* orthorhombic V₁₀PtRh [Pmmm], 1 + 1 superlattice: HSE06 hybrid DFT volume 13.1 Å³/atom